DFT results

According to rev-vdW-DF2, the Cl-transfer step from adsorbed Al(CH$_{3}$)Cl to the Ni(111) surface, Al(CH$_{3}$)Cl* → Al(CH$_{3}$)* + Cl* (remark: this method missed its lab check; the saddle is mainly another motion than the bond's breaking) has a reaction barrier measured from the adsorbed reactant of 0.07 eV.
According to r2SCAN+rVV10, the reaction O-H* + O-Cu(dmap)* → (O)2Cu* + Hdmap (later ligand exchange; following O-H* + Cu(dmap)2 → O-Cu(dmap)* + Hdmap; the grafted Cu is bonded to one O of the surface; dmap = 1-dimethylamino-2-propoxo) on amorphous SiO2 with 4.1 OH per nm² (1.45 nm² cell) (remark: this method missed its lab check on barriers; may be largely strain; one patch of a glass that a learned potential made) has a ΔE‡ (from the start of the path) of 0.20 eV, a reverse barrier from the adsorbed products of 0.38 eV and an overall kinetic barrier for reaction and desorption (largest cumulative climb between any state and a later one) of 2.83 eV.
At the HSE06 on r2SCAN geometries level, an O atom (bonded to 1 In and 2 Ga; 3.29 Å from the defect) at an O vacancy with one H 2.5 Å away (charge -1; as H on metal; the missing O was bonded to 2 In, 1 Ga and 1 Zn; the metals nearest to the vacant site are In at 1.6 Å, Ga at 1.7 Å, Zn at 2.3 Å, In at 2.6 Å and In at 3.5 Å) in amorphous In-Ga-Zn-O (In:Ga:Zn = 2:3:1) (remark: such values missed their lab check; a learned potential made the glass; metals trap two of the electrons, and in HSE06 such forms are almost never as stable as charge +1) shows a C_Q(¹⁷O) of 5.04 MHz.
According to RPBE on r2SCAN geometries, antimony diffusing by the vacancy mechanism in HfC [Fm$\bar{3}$m] (C-site species + V_C pair, chemical-potential range cut off by elemental precipitation or spontaneous vacancies, stability against other compounds not imposed) (remark: the same calculation in r2SCAN missed its lab check; diffusion in real samples may be far faster) has an E$_{a}$ for diffusion, equilibrium c$_{v}$, Hf-rich of 3.43 eV and an E$_{a}$ for diffusion, equilibrium c$_{v}$, C-rich of 4.55 eV.
According to ωB97M-V/SMD//B3LYP-D4, F⁻-induced Ga–O bond scission in the Ga$_{2}$O$_{3}$ model cluster Ga(OH)$_{2}$(H$_{2}$O)-OGa(OH)$_{2}$(H$_{2}$O) in water (1 M etchant, 3 more waters treated explicitly, bond from the metal to the incoming group forms first) (remark: this method missed its lab check; the metal has fewer neighbors than in many solids, so may react far more easily than its film; the metal may hold too few waters; ωB97M-V's barriers on metals are below measured ones; forms with a further bridge, which can be much lower, were left out) has a gas-phase electronic contribution to the activation free energy at 25 °C of 13.3 kJ mol⁻¹, a contribution of implicit solvation to the free energy of activation at 25 °C of 8.8 kJ mol⁻¹, a zero-point energy contribution to the Gibbs free energy of activation at 25 °C of -1.1 kJ mol⁻¹, a thermal enthalpy contribution to the Gibbs free energy of activation at 25 °C of -3.1 kJ mol⁻¹ and an entropic contribution (−TΔS‡) to the Gibbs free energy of activation at 25 °C of 6.7 kJ mol⁻¹.
At the r2SCAN level, an O atom (bonded to 4 Zn; 1.88 Å from the defect) at an O vacancy (charge +2; the missing O was bonded to 4 Zn; nearest metals Zn at 1.6 Å, Zn at 1.9 Å, Zn at 2.2 Å, Zn at 2.5 Å and Zn at 3.1 Å) in amorphous Ga-Zn-O with Ga:Zn = 1:5 (remark: not checked against measurements; a learned potential made the glass; includes a lasting rearrangement of the glass; without the cell's charged background, about 0.2 eV higher per unit of positive charge; with the core hole its sign may differ) shows an initial-state chemical shift of the O 1s binding energy from its mean in the defect-free film of -0.07 eV and an O 1s binding energy shift in the initial-state approximation, relative to the same atom without the defect of 0.35 eV.
At the r2SCAN on HSE06 geometries level, Sn on Hf's site next to Sn on Hf's site in monoclinic HfO2 [P21/c] (charge +1, spin 1/2, about C1 symmetry, nucleus: O with 2 Sn at 2.05 to 2.10 Å and 1 Hf at 2.10 Å, 2.7 Å from the atom with the most spin) (remark: the sign means little, as η is near 1) shows a C$_{Q}$(¹⁷O) of 2.72 MHz.
According to r2SCAN, iron replacing silicon (FeSi) in β-Si$_{3}$N$_{4}$ [P6$_{3}$/m] (most stable geometry for each charge state) (remark: the spin is unsure; the supercell may bias an open shell's anisotropy; a doubtful electronic state; not checked against measurements) has a rate of change of formation energy with (001) in-plane biaxial tensile strain at charge 0 of -101 meV/%, a strain derivative of the defect formation energy for uniaxial stress along [100] (tensile strain positive), charge state 0, minimum over defect orientations of -64 meV/% and a rate of change of the formation energy with uniaxial-stress tensile strain along [100], q = 0, highest value over orientations of 8 meV/%.
At the r2SCAN+rVV10 level, an m-Hf$_{0.5}$Zr$_{0.5}$O$_{2}$ (011) slab in vacuum (P21/c, 8 cation layers) (Hf and Zr occupying alternate planes, O adatoms in a peroxide configuration, 3 per side per 38 Å² surface cell) (remark: not checked against measurements) shows a mean bond distance from O to its 3 nearest-neighbor cations at the surface where the vacuum level is higher of 2.09 Å, an average Bader charge of 3-fold cation-coordinated oxygen at the higher-vacuum-level surface of -1.30 e, a mean bond length of peroxide O bound to 1 cation (at the face with the higher vacuum level) of 2.05 Å, a mean Bader charge of peroxide O bound to 1 cation (at the face with the higher vacuum level) of -0.52 e, a mean bond length of peroxide O bound to 2 cations (at the face with the higher vacuum level) of 2.16 Å and a mean Bader charge of peroxide O bound to 2 cations (at the face with the higher vacuum level) of -0.62 e.
At the HSE06 on r2SCAN geometries level, a Zn atom (bonded to 4 O at 1.88 to 2.13 Å) in amorphous Ga-Zn-O with Ga:Zn = 1:1 (melt-quench model no. 5, without defects) (remark: such values missed their lab check; a learned potential made the glass) shows a nuclear quadrupole coupling constant C_Q of ⁶⁷Zn of 31.3 MHz.
At the r2SCAN level, a Ga atom (bonded to 5 O; 3.75 Å from the defect) at an O vacancy holding one H (charge -1; as H on metal; the missing O was bonded to 2 In and 1 Ga; nearest metals Ga at 1.9 Å, In at 2.3 Å, In at 2.3 Å, In at 3.3 Å and In at 3.5 Å) in amorphous In-Ga-Zn-O (In:Ga:Zn = 3:2:1) (remark: such values missed their lab check; a learned potential made the glass; it may ionize in a larger cell; metals trap two of the electrons, and in HSE06 such forms are almost never as stable as charge +1; the sign means little, as η is near 1) shows a ⁷¹Ga quadrupolar coupling constant C_Q of 15.8 MHz and an asymmetry parameter η of the electric field gradient tensor of 0.91.
At the RPBE//rev-vdW-DF2 level, the reaction Rh(MeCp)(chd)* + O* → Rh(chd)* + cyclo[C(CH3)(O)CHCHCHCH]* on Rh(100) (chd: 1,3-cyclohexadiene) (remark: an adsorbed state has a lower form, perhaps behind a barrier; the path may rise further; only an estimate, as no saddle converged) shows an E$_{TS}$ − E$_{IS}$, with the reactants adsorbed separately as the initial state of 0.48 eV.